compound & space group & system & theory & isomer shift against CaSnO3 or SnO2 (Sn) [mm/s] & quadrupole splitting (Sn) [mm/s] & field gradient Vzz (Sn) [×10²¹ V/m²] & field gradient's asymmetry (Sn) \\
\hline
monoclinic C$_5$H$_4$NO$_3$PSn & P2$_1$/c & 119Sn Mössbauer resonance & r2SCAN+rVV10 & 3.05 & 1.97 & -23.8 & 0.08 \\
tetragonal La$_2$Ni$_4$SnP$_3$ & P$\bar{4}$m2 & 119Sn Mössbauer resonance & r2SCAN & 1.96 & 2.16 & -26.1 & 0.00 \\
trigonal Sn$_2$GeBr$_6$ & P$\bar{3}$m1 & 119Sn Mössbauer resonance & r2SCAN+rVV10 & 4.27 & -0.07 & 0.85 & 0.00 \\
rhombohedral Ta$_4$NbSn$_2$ & R$\bar{3}$m & 119Sn Mössbauer resonance & r2SCAN & 1.45 & -0.13 & 1.51 & 0.00 \\